Formula, Symmetry, Method, Result
TaWNb2Si4As4, "I4mm, No. 107", PET-OMat-S (machine-learned potential), bulk modulus 157 GPa
Al6NP4As, P3m1, r2SCAN, mean electron mass 0.26 electron masses